Calculated properties

## Cd4S3Te (P3m1), -2.4% biaxial strain in the (0001) plane
r2SCAN results
remark: without LO-TO splitting
highest zone-center phonon frequency: 300 cm⁻¹